Calculated properties

Formula  Space group  Functional  Result
CeNb2Sb4  C2/m  r2SCAN+rVV10  ΔH_f -0.39 eV/atom
Co3Cu5Be2  P4/mmm  r2SCAN  crystallographic density D_x 8.22 g/cc; cohesive energy 4.15 eV/atom; D(E_F) 0.495 per eV per atom